1. rhombohedral Co$_{4}$Pd$_{2}$Ni (R3m): EAM (force field) mean atomic volume 12.4 A^3/atom
2. rhombohedral CdSnO$_{3}$ (R3c): PBEsol mean atomic volume 12.4 A^3/atom
3. Cd2Zn3S2Te3 (R3m): r2SCAN mean atomic volume 27.3 A^3/atom
4. orthorhombic Zn$_{2}$CuAg (Imma): LDA mean atomic volume 13.6 A^3/atom
5. Cd2HgS3 (Imm2): optB88-vdW mean atomic volume 26.3 A^3/atom
6. monoclinic Sr$_{2}$Pd$_{4}$InGa (C2/c): PBEsol mean atomic volume 22.2 A^3/atom
7. hexagonal Cu$_{11}$Al (P$\bar{6}$2m): r2SCAN mean atomic volume 11.7 A^3/atom
8. Sc2TaNbO8 (P2): r2SCAN mean atomic volume 11.7 A^3/atom